r2SCAN+D3(BJ)-ATM gives ordered BaYAgS₂Te₀.₅Se₀.₅ in Amm2 (remark: doubtful: it includes the strain energy of another functional's geometry) an enthalpy of mixing ΔH_mix from the Cmcm end members BaYAgS₂Se and BaYAgS₂Te of 6.512 meV/atom.